strontium ruthenium indium oxide (Sr2RuInO6) (space group Fm-3m, cubic) (on the lattice of Sr2RuAlO6) was studied in r2SCAN, where its nearest-neighbor distance averaged over all atoms equals 2.045 Å and its mean In-site bond distance (CN = 6) equals 1.991 Å.

Within r2SCAN, RbBrF2 (space group R-3m) (-0.75% biaxial strain in the (0001) plane) is found to have a minimum optical phonon frequency ω_min at the Γ point (imaginary modes negative) of 67.80 cm^-1, a mean clamped-ion dielectric constant of 2.115, an orientationally averaged refractive index in the long-wavelength limit of 1.454 and a birefringence (n_e − n_o) of 0.203.

Within r²SCAN+D3(BJ)-ATM, intermetallic LaAu2ZnCd (space group F222, orthorhombic) is found to have a calculated bandgap of 0.00 eV.

calcium manganese oxide (Ca2MnO3) (space group Immm, orthorhombic) (on the lattice of Ca2CuO3) was studied in HSE06, where its calculated bandgap equals 0.00 eV.

Hg5SSeTe3 (space group R3m) (+1% uniaxial strain along [0001]) was studied in PBEsol (remark: without LO-TO splitting), where its maximum zone-center phonon frequency (no LO-TO splitting) equals 239 cm^-1.

NaSe (space group Cmce) was studied in MN12-SX, where its calculated direct band gap equals 2.214 eV.

Within LDA, InAlS2 (space group I212121) is found to have an electronic density of states near the Fermi level (within about 0.2 eV) of 0.090 states/eV per atom.

copper aluminum silicide (CuAl2Si) (space group P6_3/mmc, hexagonal) was studied in HSE06, where its ΔH_f equals 0.22 eV per atom.

Within optB86b-vdW+U, AgErS2 (space group R-3m) is found to have a maximum spin magnetic moment on a single atom of 2.897 Bohr magnetons.

Hf6Ga2C (space group P4/mmm) was studied in PBEsol (remark: without LO-TO splitting), where its maximum zone-center phonon frequency (no LO-TO splitting) equals 640 cm^-1.

Within optB86b-vdW, Cu2MoBr6 (space group R-3) (+2.4% biaxial strain in the (0001) plane) is found to have a magnetic moment of 0.22 μB per atom.

Within AM05, ZnLa2 (space group C2/c) is found to have a calculated bandgap of 0.00 eV.